Computed values

A silver interstitial defect (Ag(i)) in beta-Si3N4 (lowest-energy configuration for each charge state) was studied in DD-r²SCAN (remark: not checked against measurements), where its lowest diagonal component of the elastic dipole tensor in its principal axes, for charge state -1 and a Fermi level at the valence band edge (positive if it swells the crystal) equals 3.5 eV, its middle principal elastic dipole moment at charge -1, Fermi level at VBM (sign convention: positive expands the crystal) equals 7.1 eV and its P_max(q = -1, E_F = E_VBM), largest eigenvalue of the elastic dipole tensor (positive = expansion) equals 15.6 eV. the gas-phase ligand exchange Ir(acac)(CO)2 + AlH3 → IrH(CO)2 + AlH2(acac) (acac: acetylacetonate) was studied in transition-state theory with Eckart tunneling on ωB97M-V//ωB97X-D3(BJ) (remark: not checked against measurements; in ωB97M-V at 300 °C it's limited by collisions, so only an upper bound; part of the path wasn't followed, so the barrier may be higher; overstated, as the saddle lies below the reactants), where its log10 k at 100 °C (high-pressure limit, k in cm³ molecule⁻¹ s⁻¹) equals -9.4, its log10 k at 200 °C (high-pressure limit, k in cm³ molecule⁻¹ s⁻¹) equals -9.3, its log10 k at 300 °C (high-pressure limit, k in cm³ molecule⁻¹ s⁻¹) equals -9.4 and its log10 k at 400 °C (high-pressure limit, k in cm³ molecule⁻¹ s⁻¹) equals -9.7. Within harmonic transition-state theory on r²SCAN+rVV10//rev-vdW-DF2, the reaction N(CH3)3* + O* → CH3N(CH2)CH3* + OH* on the W(110) surface (remark: the same calculation in rev-vdW-DF2 missed its lab check on barriers) is found to have a common logarithm of the rate constant of the forward reaction in s⁻¹ per site, at 200 °C and unit coverages of -1.9, a common logarithm of the rate constant of the forward reaction in s⁻¹ per site, at 300 °C and unit coverages of 0.6, a common logarithm of the rate constant of the forward reaction in s⁻¹ per site, at 400 °C and unit coverages of 2.4 and a base-10 logarithm of the per-site reverse rate constant in s⁻¹ at 300 °C and unit coverages of 3.3. Within DFT (r2SCAN), a Ga atom (bonded to 4 O; 2.20 Å from the defect) at an O vacancy holding one H (charge +1; as H on metal; the missing O was bonded to 3 In and 1 Ga; nearest metals In at 1.9 Å, In at 2.5 Å, In at 2.6 Å, Ga at 2.7 Å and Zn at 3.0 Å) in amorphous In-Ga-Zn oxide (In:Ga:Zn = 1:2:1) (remark: not checked against measurements; a learned potential made the glass; includes a lasting rearrangement of the glass; without the cell's charged background, about 0.2 eV higher per unit of positive charge; with the core hole its sign may differ) is found to have an initial-state Ga 1s binding energy relative to the average for gallium in the defect-free film of 0.25 eV and an initial-state gallium 1s core-electron binding energy minus that of the same atom without the defect of 0.03 eV. Within transition-state theory on rev-vdW-DF2//r²SCAN+rVV10 (no better than guessing on published processes), the initial uptake of (cyclopentadienyl)tris(dimethylamido)hafnium after the inhibitor pyridine (100 Pa; a layer with a one-molecule gap in each cell wherever it stays) on clean copper (111) versus OH-terminated amorphous HfO2 (6.7 OH/nm²) (precursor supplied at 10 Pa) (remark: this method missed its lab check on sticking probabilities; first steps on ideal surfaces, not a film's selectivity; one patch of a glass that a learned potential made; this approach missed its lab check on selectivity; uptake on Cu(111) is rough) is found to have a lg of the substrate-to-substrate uptake rate ratio, Cu(111) divided by HfO2, T = 150 °C of -1.6, a lg of the substrate-to-substrate uptake rate ratio, Cu(111) divided by HfO2, T = 250 °C of -2.5 and a lg of the substrate-to-substrate uptake rate ratio, Cu(111) divided by HfO2, T = 350 °C of -2.8. A C atom (in C6H15O3Si; bonded to 2 H, O and C; one of 3 alike) of the adsorbed product of the step O-H* + Si(OEt)4 → O-Si(OEt)3* + EtOH on hydroxylated alpha-phase Al2O3 (0001) with 15.3 × 10¹⁴ bridging OH groups per cm² (surface concentration Γ = 0.73 nm⁻²) was studied in HSE06 ΔSCF on r²SCAN+rVV10 geometries (remark: not checked against measurements; the product may have lower forms), where its core-level C 1s binding-energy shift (relative to C bonded to 2 H, O and C in gaseous Si(OEt)4) equals -0.68 eV. the gas-phase dissociative electron attachment e⁻ + Zr(MeCp)2 → Zr(MeCp)⁻ + MeCp was studied in B2GP-PLYP-D3(BJ)//ωB97X-D3(BJ) (remark: not checked against measurements), where its thermodynamic threshold energy at 0 K equals 4.39 eV. the gas-phase reaction AlCl2(hmds) → AlCl2 + hmds (hmds: bis(trimethylsilyl)amido) was studied in CCSD(T)//PBE0-D3(BJ) (remark: not checked against measurements), where its enthalpy of bond dissociation at 298 K equals 474.6 kJ/mol. Within PBE0-D3(BJ)//ωB97X-D3(BJ), the gas-phase dissociative electron attachment e⁻ + RhBr(CO) → Rh(CO) + Br⁻ (remark: not checked against measurements) is found to have a thermodynamic threshold energy at 0 K of -0.37 eV. adsorbed CH3CH(CH3)CH3 on Al/Sc-terminated Al3Sc(111) was studied in rev-vdW-DF2, where its internal C-C bond length of the adsorbate equals 1.53 Å. The (0001) extrinsic stacking fault in GaP (gallium phosphide) (P63mc) was studied in LDA on r²SCAN geometries, where its −eΔφ across the fault, going toward the cation face (φ = electrostatic potential) equals 0.024 eV. Within TASK, an O vacancy with added H and F near the interface of amorphous HfO2 on amorphous InGaZn4O7 (0.6 Å into the amorphous InGaZn4O7 from interface 1) (remark: one site in one model; a metastable level in HSE06; the glass itself may hold the carrier; the same calculation in HSE06 missed its lab check) is found to have an E_t − E_v (+1/0), a-InGaZn4O7 of 0.19 eV. Within optB88-vdW//rev-vdW-DF2, the reaction SiH2Cl2* → SiH2Cl* + Cl* on Co/Si-terminated CoSi(100) precovered with 8.5 Cl per nm² (simulation cell of 1.17 nm² in the surface plane) (remark: the same calculation in rev-vdW-DF2 missed its lab check on clean surfaces' barriers; the layer rearranges into a higher form than its reference, and a lower one may exist; it binds differently on the clean surface) is found to have a transition-state energy relative to that on the clean surface, both referenced to the gas phase of 4.08 eV. CH3CH2O/Ru(0001) with 1.9 EtCp nm⁻² preadsorbed (simulation cell of 1.59 nm² in the surface plane) was studied in r²SCAN+rVV10//rev-vdW-DF2 (remark: the same calculation in rev-vdW-DF2 missed its lab check on clean surfaces; the clean surface's cell may differ in width), where its coverage-induced change in adsorption energy from the clean surface (positive if weaker) equals 0.20 eV. Within a collision-limit estimate on CCSD(T)//PBE0-D3(BJ), the gas-phase reaction NHBr2 → NHBr + Br (remark: not checked against measurements) is found to have a log10 of the upper-bound first-order rate constant (s⁻¹) in the high-pressure limit at 200 °C of -1.2, a log10 of the upper-bound first-order rate constant (s⁻¹) in the high-pressure limit at 300 °C of 1.9 and a log10 of the upper-bound first-order rate constant (s⁻¹) in the high-pressure limit at 400 °C of 4.0. Within BEEF-vdW on rescaled rev-vdW-DF2 geometries, an interstitial B atom beneath the θ-CuAl2(001) surface with Al termination (B coverage of 1.4 atoms/nm², most favorable site at most 2.15 Å beneath the surface) (remark: the same calculation in rev-vdW-DF2 missed its lab check on pure metals) is found to have a ΔE_abs for BH3(g) → B(abs) + 3/2 H2(g) (negative if exothermic) of 0.41 eV and an energy relative to the adsorbed state B* of 0.42 eV.